First-principles data

With MACE-MPA-0 (machine-learned potential), we obtain for a titanium substitutional on yttrium (Ti_Y) in YAlO3 (Imma, no. 74) (1 in 8) a substitution energy of 2.8 eV.

Calculations on a neutral H interstitial in YVO4 (I41/amd) (36-atom cell, from the pure elements) with GGA-PBEsol yield a defect formation energy of 0.8 eV.

Calculations on the (110) facet of TaNbTc2 (Fm-3m, no. 225) (9.0 Å film) with LDA (VWN) (remark: doubtful: it includes the strain energy of another functional's geometry) yield a surface energy σ of 3.2 J/m^2.

With GGA-PBEsol, we obtain for the (11-20) facet of La2CCl (R-3m, no. 166) (7.6 Å film) a surface energy σ of 1.0 J/m^2.

Calculations on Br substituting for O in alpha-PtO2 (P-3m1) (1 in 18) with PBE+D3(BJ) yield an a-axis lattice constant of 3.168 Å, an avg. dopant–NN distance (3 neighbors) of 2.466 Å and a lattice volume change on a per-atom basis of 11.56 %.

Calculations on a sheet of Ge4H (with Br for the outermost H) with HSE yield a calculated Eg^dir of 0.699 eV.

With PW91, we obtain for the (110) facet of tetragonal LiBO2 (7.4 Å film) a valence band maximum below the vacuum level of 6.5 eV.

Calculations on Mo3WSi8 (Immm, no. 71) with GGA-PBEsol yield a N(E) within ~0.4 eV of EF of 0.127 states/eV per atom.

Calculations on the (10-10) facet of TiCoSi (P-62m, no. 189) (20.9 Å film) with DFT-LDA yield a N(E) within ~0.2 eV of EF of 0.886 states/eV per atom.

Calculations on ZrSe3 (P21/m, no. 11) with SevenNet-l3i5 (machine-learned potential) (remark: doubtful: it includes the strain energy of another functional's geometry) yield an E_f of -1.0 eV per atom.

Calculations on the (110) surface of Cr3Te4 (C2/m) (11.2 Å film) with HSE yield a magnetization M of 1.4 μB/atom.

With GGA-PBEsol, we obtain for In4Al2PAs5 (Cm) a volume per atom of 26 Å3/atom.

With LDA (VWN), we obtain for the (110) facet of FeCu (P4/mmm, no. 123) (3.5 Å film) (remark: doubtful: it includes the strain energy of another functional's geometry) a surface energy σ of 2.4 J/m^2.

With GGA-PBE, we obtain for the (100) facet of orthorhombic PdSi (8.4 Å film) a work function Φ of 4.8 eV.

With r²SCAN+D4, we obtain for a neutral Se-on-Te antisite (site 3 of 3) in a sheet of BiSb3Se3Te3 (20-atom cell, from the pure elements) (remark: doubtful: it includes the strain energy of another functional's geometry) a defect formation energy of -0.2 eV.

With DFT-LDA, we obtain for the (111) facet of vacancy-ordered double perovskite Cs2SnI6 (20.9 Å film) (remark: doubtful: it includes the strain energy of another functional's geometry) a surface energy σ of 0.1 J/m^2.